First-principles data

[PBEsol] Rb2SrF2I2 (#139): calculated minimum direct band gap = 3.846 eV
[LDA] NbCoSe2 (P-4m2), +3.6% biaxial strain in the (001) plane: average DOS within approximately ±0.2 eV of the Fermi level = 0.867 states/eV per atom, ⟨v_F⟩ = 1.527 10⁵ m/s, spin polarisation of the electronic states near the Fermi level = 1.87 %, largest single-site spin moment (m_max) = 0.383 μB, MCA energy (positive for easy-axis anisotropy) = -0.019 meV per atom, MAE per unit volume (positive for easy-axis anisotropy) = -0.149 MJ/m³